Computed values

According to r²SCAN+D3(BJ)-ATM, LuNbS4 (I41/a) has a calculated band gap of 0.90 eV.

At the DD-r²SCANH+SOC level, KLi2F3 (Immm) shows a calculated band gap of 13.51 eV.